First-principles data

[r2SCAN+rVV10] LaPt2(111) on top of MgPdF6(01-12): shortest interfacial contact distance = 2.14 Å
[r2SCAN+rVV10] Mn2Au(110) on top of KDyS2(0001): shortest interfacial contact distance = 3.52 Å, interfacial dipole energy = 2.69 eV
[r2SCAN+rVV10] P63/mmc C(0001) on P-3m1 SrZn2P2(0001): shortest interfacial contact distance = 3.53 Å, interfacial dipole energy = -0.60 eV
[r2SCAN+rVV10] Pm-3m HoMg(110) on I-42m Ag2BaGeS4(110): shortest interfacial contact distance = 2.37 Å, interfacial dipole energy = 0.26 eV
[r2SCAN+rVV10] Sb(0001) on top of Sc4C3(110): shortest interfacial contact distance = 2.15 Å
[r2SCAN+rVV10] VN(100) on top of Zn3Mo2O9(001): shortest interfacial contact distance = 2.03 Å
[r2SCAN+rVV10] Ir2Si(010) on top of rhombohedral Al2O3(11-23): shortest interfacial contact distance = 1.76 Å, interfacial dipole energy = 1.51 eV
[r2SCAN+rVV10] P63/mcm Zr5Si3(10-10) on P-4m2 HgCdTe2(100) [zincblende (110)]: shortest interfacial contact distance = 2.88 Å, interfacial dipole energy = -0.89 eV
[r2SCAN+rVV10] I4/mcm Ta2Si(101) on Pnma GeSe(100): shortest interfacial contact distance = 2.45 Å, interfacial dipole energy = -0.13 eV
[r2SCAN+rVV10] Fm-3m ZrB12(110) on P21/c Ba2TiO4(10-1): shortest interfacial contact distance = 1.47 Å, interfacial dipole energy = 2.95 eV
[r2SCAN+rVV10] Ni3P(110) on top of BiSe2(100): shortest interfacial contact distance = 2.32 Å
[r2SCAN+rVV10] HoS(100) on top of Ga2AsP(001) [zincblende (100)]: shortest interfacial contact distance = 2.88 Å, interfacial dipole energy = -2.03 eV
[r2SCAN+rVV10] HfSi(110) on top of SiC(110) [F-43m]: shortest interfacial contact distance = 1.92 Å, interfacial dipole energy = -0.86 eV
[r2SCAN+rVV10] LaPb3(100) on top of SiO2(001) [I-42d]: shortest interfacial contact distance = 2.20 Å, interfacial dipole energy = -2.84 eV
[r2SCAN+rVV10] NbAu2(11-20) on top of Zn3Mo2O9(001): shortest interfacial contact distance = 1.96 Å, interfacial dipole energy = 0.45 eV
[r2SCAN+rVV10] TiAlN2(001) [rock salt (100)] on top of CdP2(100): shortest interfacial contact distance = 2.49 Å, interfacial dipole energy = -1.92 eV
[r2SCAN+rVV10] Ta4AlC3(0001) on top of GdGaO3(110): shortest interfacial contact distance = 2.04 Å, interfacial dipole energy = 2.01 eV
[r2SCAN+rVV10] P6/mmm TaB2(10-11) on Cmce Ba5Sb4(201): shortest interfacial contact distance = 2.22 Å, interfacial dipole energy = 1.73 eV
[r2SCAN+rVV10] Fm-3m TiN(100) on R-3m SrCN2(01-12): shortest interfacial contact distance = 2.22 Å, interfacial dipole energy = 0.95 eV
[r2SCAN+rVV10] Amm2 BaTiO3(100) on I-4 ZnGa2Se4(100): shortest interfacial contact distance = 3.41 Å
[r2SCAN+rVV10] ScAl3(100) on top of IrP3(100): shortest interfacial contact distance = 2.47 Å, interfacial dipole energy = -1.36 eV
[r2SCAN+rVV10] CoGa3(001) on top of AcOCl(001): shortest interfacial contact distance = 2.58 Å, interfacial dipole energy = 0.46 eV
[r2SCAN+rVV10] In(110) on top of SrTe(100): shortest interfacial contact distance = 3.31 Å, interfacial dipole energy = 0.66 eV
[r2SCAN+rVV10] WB2(0001) on top of ε-GaSe(0001): shortest interfacial contact distance = 2.60 Å, interfacial dipole energy = 0.40 eV
[r2SCAN+rVV10] Hf(10-10) on top of LuNbO4(010): shortest interfacial contact distance = 2.04 Å, interfacial dipole energy = -0.17 eV
[r2SCAN+rVV10] P6422 TaSi2(10-10) on F-43m ErNiSb(100): shortest interfacial contact distance = 2.20 Å, interfacial dipole energy = 0.20 eV
[r2SCAN+rVV10] HfH2(101) on top of ZnIn2Se4(001): shortest interfacial contact distance = 2.46 Å, interfacial dipole energy = -0.82 eV
[r2SCAN+rVV10] Ti2AlC(0001) on top of SrCaGe(001): shortest interfacial contact distance = 2.69 Å, interfacial dipole energy = 2.58 eV
[r2SCAN+rVV10] TaAs(001) on top of RuIn3(001): shortest interfacial contact distance = 2.62 Å, interfacial dipole energy = 0.37 eV
[r2SCAN+rVV10] As(0001) on top of CuAlS2(101): shortest interfacial contact distance = 2.38 Å, interfacial dipole energy = -0.42 eV
[r2SCAN+rVV10] I4/m Ti5Se4(110) on Pnma GeS(100): shortest interfacial contact distance = 2.54 Å, interfacial dipole energy = -0.32 eV
[r2SCAN+rVV10] TiSi(110) on top of TiCoSb(110): shortest interfacial contact distance = 2.22 Å, interfacial dipole energy = 0.07 eV